Computed values

With PBE0-D3(BJ)/SMD//B3LYP-D4 with no outer waters, we obtain for the aqueous conversion of [TaO(H3SiO4)(OH)3(H2O)]⁻ (distorted octahedral, singlet, ligand bound by 1 O, protonated at O ×3) to [Ta(H3SiO4)(OH)5]⁻ (octahedral, singlet, ligand bound by 1 O, protonated at O ×3) (balanced by liquid water; ligand, in any protonation state: silicate) (remark: not checked against measurements) a standard Gibbs free energy change at 25 °C of -3.6 kJ/mol.
With PBEsol (partly with r2SCAN force constants) + T-matrix and Boltzmann transport, we obtain for substitutional Nb (Nb_C) in cubic C (Fd-3m) (charge +1, Nb relaxed off the site, no free-carrier scattering, 1e20 defects/cm³) (remark: the same calculation in r2SCAN missed its lab check on dopants that give free carriers; from a small supercell, whose images affect the defect strongly) an average inverse relaxation time for phonon-defect scattering at 4 THz (force-constant change ΔK only) of 0.42 ns⁻¹, an average inverse relaxation time for phonon-defect scattering at 6 THz (force-constant change ΔK only) of 2.2 ns⁻¹, an average inverse relaxation time for phonon-defect scattering at 8 THz (force-constant change ΔK only) of 7.8 ns⁻¹, an average inverse relaxation time for phonon-defect scattering at 12 THz (force-constant change ΔK only) of 72 ns⁻¹, an average inverse relaxation time for phonon-defect scattering at 16 THz (force-constant change ΔK only) of 190 ns⁻¹ and an average inverse relaxation time for phonon-defect scattering at 24 THz (force-constant change ΔK only) of 140 ns⁻¹.
Calculations on the reaction SiMe2(nBu)(NMe2) → SiMe2(nBu)* + NMe2* (SiMe2(nBu)(NMe2) = butyl(dimethylamino)dimethylsilane) on bare TiN(100) (1.16 nm² cell) with rev-vdW-DF2//r2SCAN+rVV10 (remark: not checked against measurements) yield a reaction energy to the adsorbed products relative to the separated reactants (annealed surface) of -0.29 eV.
Calculations on the reaction Ru(tmm)(CO)3 → Ru(tmm)(CO)2* + CO (Ru(tmm)(CO)3 = tricarbonyl(trimethylenemethane)ruthenium) at a full inhibitor layer of (dimethylamino)trimethylsilane (bound by SiMe3(NMe2) + H* → SiC3H9* + C2H7N; 3.9 per nm²), less one molecule per cell, on amorphous Ta2O5 with 4.7 OH per nm² (1.27 nm² cell, gas at 10 Pa) with transition-state theory on r2SCAN+rVV10 (remark: not checked against measurements; one patch of a glass that a learned potential made; the slab has a lower form; with estimated vibrations) yield an Arrhenius activation energy of the reaction from the adsorbed state at 250 °C of 2.06 eV, a log10 of the pre-exponential factor for the reaction from the adsorbed state in s⁻¹ at 250 °C of 12.8, a log10 k_fwd (k_fwd in s⁻¹, adsorbed reactant) at 250 °C of -7.1, a log10 of the rate constant of the reverse reaction in s⁻¹ at 250 °C of 10.6 and a log10 of the reactive sticking coefficient at 250 °C of -21.1.
With r2SCAN + spin-orbit coupling + a Boltzmann size-effect model, we obtain for tetragonal YCo2Si2 (yttrium cobalt silicide) (I4/mmm) (averaged over orientations, single crystal with fully diffuse surfaces) (remark: not checked against measurements; its bulk resistivity comes from a calculation that missed its lab check) a resistivity of a 5 nm wide square wire at 295 K of 45.5 micro-ohm cm, a resistivity of a 10 nm wide square wire at 295 K of 29.5 micro-ohm cm, a resistivity of a 20 nm wide square wire at 295 K of 21.3 micro-ohm cm and a resistivity of a 50 nm wide square wire at 295 K of 16.5 micro-ohm cm.
Calculations on an O atom (bonded to 1 In and 3 Zn at 1.99 to 2.05 Å) in amorphous 2:1:3 indium-gallium-zinc oxide (defect-free, quenched sample 2) with DFT (r2SCAN) (remark: such values missed their lab check; a learned potential made the glass) yield a ¹⁷O quadrupole coupling constant (C_Q) of -1.87 MHz and a ηQ of 0.23.
With ωB97M-V//ωB97X-D3(BJ), we obtain for gaseous InMe(hfac) (name: (hexafluoroacetylacetonato)(methyl)indium) an In 5s contribution to the orbital from which the electron is removed in vertical ionisation of 34 %, an In 5p contribution to the orbital from which the electron is removed in vertical ionisation of 28 %, a C 2p contribution to the orbital from which the electron is removed in vertical ionisation of 22 %, an O 2p contribution to the orbital from which the electron is removed in vertical ionisation of 6 %, a share of the vertical-ionization hole orbital not accounted for by the isolated atoms' occupied shells of 6 % and a r_rms of the orbital vacated on vertical ionisation of 2.0 angstrom.
Calculations on an atomic N adlayer on the Mo/Si-terminated (110) surface of tetragonal MoSi2 (1.25 nm² cell) with rev-vdW-DF2 (remark: the surface itself rearranges; at best metastable in rev-vdW-DF2; lies above a mixture of thinner and denser layers in rev-vdW-DF2; may be far too high, as forms that rebuild the surface were set aside) yield a surface work function at 11.2 adsorbates/nm² of 5.49 eV and a q_Bader per adsorbate (average, 11.2 nm⁻²) of -1.98 e.
Calculations on an O atom (of a hydroxyl; neighbours Ga at 1.96 Å (which has 5 O), In at 2.37 Å (5 O), In at 2.40 Å (6 O); H at 0.976 Å; 0.98 Å from the defect) at interstitial H (charge +1; as a hydroxyl; nearest metals Ga at 2.4 Å, In at 2.6 Å, In at 2.7 Å, In at 3.0 Å and Ga at 3.3 Å) in amorphous 2:2:1 indium-gallium-zinc oxide (1 eV broadening, energy scale calibrated to ZnO's measured peak) with LAK with a full core hole on r2SCAN geometries (remark: not checked against measurements; a learned potential made the glass; includes a lasting rearrangement of the glass) yield an O K-edge σ_abs at peak 1 of 3 of 2.01 Mb, an O K-edge XAS intensity at the top of peak 2 of 3 (as a cross section) of 0.67 Mb and an O K-edge absorption cross section at the 3rd of 3 peaks of 0.49 Mb.
Calculations on an N atom (bonded to 2 C and Zr, and to Ir of the surface; one of 2 alike) of intact adsorbed Zr(NMe2)4 on (2×2)-O_fcc/Ir(111) at θ_O = 0.25 (coverage 0.98 per nm²) with RPBE ΔSCF on r2SCAN+rVV10 geometries (remark: its lab check passed, but had no case like this) yield an EB(N 1s) (EF = 0, calibrated to one experimental line) of 397.82 eV.
Calculations on the reaction HCOOH* → COOH* + H* on Mo(110) precovered with 10.7 F per nm² (1.12 nm² cell) with r2SCAN+rVV10//rev-vdW-DF2 (remark: the same calculation in rev-vdW-DF2 missed its lab check on clean surfaces' barriers; the layer has a lower arrangement that the search missed; the barrier may be too high, as the path starts above the reactants' lowest state; the layer rearranges into a higher form than its reference, and a lower one may exist) yield a transition-state energy relative to that on the clean surface, both referenced to the gas phase of 0.29 eV.
Calculations on cyclo[C(CCH3)CHCH(O)CHCH]* → cyclo[C(CCH2)CHCH(O)CHCH]* + H* on Ru(10-11) with harmonic transition-state theory on rev-vdW-DF2 (remark: this method missed its lab check on barriers) yield a log10 kf(200 °C) in s⁻¹ of 9.9, a log10 kf(300 °C) in s⁻¹ of 10.4, a log10 kf(400 °C) in s⁻¹ of 10.7 and a log10 of the site-normalized backward rate constant in s⁻¹ at unit coverages, 300 °C of 6.9.